DFT results

| Crystal | System | Functional | Remark | Quadrupole coupling C_Q of ⁷¹Ga [MHz] |
|---|---|---|---|---|
| amorphous InGaZnO4 | Ga atom (bonded to 4 O; 3.87 Å from the defect) at interstitial H (charge -1; as H on metal; nearest metals Zn at 1.7 Å, In at 1.9 Å, Zn at 2.7 Å, In at 2.9 Å and Ga at 3.3 Å) | LAK on r2SCAN geometries | such values missed their lab check; a learned potential made the glass; usually not the lowest form at this charge; includes a lasting rearrangement of the glass | 20.8 |